{"compound": "silver at the (10-12)[1-210] symmetric tilt grain boundary in hcp ruthenium", "system": "one solute per 0.69 nm² of boundary area", "method": "r²SCAN", "remark": "this method missed its lab check", "segregation energy from a substitutional site in bulk Ru (negative if bound) (most stable site) [eV]": -0.64}